Q: What does optB88-vdW give for Hf substituting for Ta in TaNb2N3 in Amm2 (1 in 5) (remark: doubtful: it includes the strain energy of another functional's geometry)?
A: The substitutional energy is -0.46 eV.

Task: estimate the LDA result for IrO4Pt in P-421m, tetragonal (remark: doubtful: it includes the strain energy of another functional's geometry).
Answer: heat of formation -1.03 eV atom⁻¹

Q: What does PBEsol give for neutral hafnium on the zirconium site (Hf_Zr) (site 1 of 2) in ordered Hf0.25Zr0.75O2 in Amm2, orthorhombic (relative to the pure elements, supercell of 24 atoms)?
A: The E_f is -0.30 eV.

Task: estimate the HSE06@PBE result for a sheet of Bi2S3 in R-3m (3 layers).
Answer: calculated E_gap 1.34 eV
In the lab, bulk Bi2S3 (Pnma) shows a band gap of 1.28 eV.

Q: What does vdW-DF give for an O6Pb2VY(010) slab in Amm2, orthorhombic (9.3 Å slab)?
A: The conduction band minimum below the vacuum level is 3.59 eV.

Q: What does PBEsol give for a chlorine-on-selenium substitution (Cl_Se) in CFe2In2Se in P4mm, tetragonal (1 in every 4 substituted)?
A: The lattice parameter a is 3.571 Å, the lattice parameter c is 8.124 Å, the mean dopant–neighbour distance over the 4 closest atoms is 2.226 Å and the change in average atomic volume is -0.254 %.

Task: estimate the SevenNet-0 (machine-learned potential) result for an Al9NbTa2(100) slab in C2/m, monoclinic (8.5 Å slab).
Answer: surface energy 1.68 J m⁻²

Task: estimate the LDA result for a Si4TiV(001) slab in P2/c, monoclinic (11.5 Å slab).
Answer: surface energy 2.30 J m⁻²